Simulation summary

PBEsol run on orthorhombic ClO4PU [Cmcm] finished: magnetic moment = 0.3 μB per atom
r2SCAN run on rhombohedral Pt-Pd-Ni compound PtPdNi2 [R3m], (11-20) surface plane, film thickness 8.0 Å finished: magnetic moment = 0.6 μB per atom
MVS run on tetragonal Mn-Al compound MnAl3 [P42/mnm] finished: magnetic moment = 0.3 μB per atom
LDA+U run on trigonal FMnSe [P3m1], nanosheet, 1-layer-thick film finished: magnetic moment = 1.4 μB per atom
r2SCAN run on RbMgCrBr6 [P312], (11-20) surface, 13.3 Å film finished: magnetic moment = 0.3 μB per atom
rev-vdW-DF2 run on NbCr2Se6 [C2/m] finished: magnetic moment = 0.5 μB per atom
HSE06 run on Ni4ZnO5 (nickel zinc oxide), slab cut parallel to the (001) plane, ~7 Å slab cut parallel to {110} of the cubic parent structure, with Fe occupying the outermost Ni sites finished: magnetic moment = 1.2 μB per atom
HISS run on trigonal Rb2LiCrBr6 (rubidium lithium chromium bromide) [P-3m1] finished: magnetic moment = 0.3 μB per atom
r2SCAN run on trigonal Ru-Ni compound RuNi [P3m1], (11-20) surface plane, film thickness 5.3 Å finished: magnetic moment = 0.9 μB per atom
HSE06 run on tetragonal Pt-Ni compound Pt3Ni [I4/mmm] (remark: doubtful: the cells may be in different spin or electronic states, so their differences needn't come from the stated change) finished: magnetic moment = 0.6 μB per atom
r2SCAN run on tetragonal RbMnSe2 (rubidium manganese selenide) [I-4m2], (100) surface plane, film thickness 5.9 Å finished: magnetic moment = 1.0 μB per atom
HISS run on Mn2Zn5 [C2/c], (001) surface, 10.2 Å film (remark: not the ground state) finished: magnetic moment = 1.2 μB per atom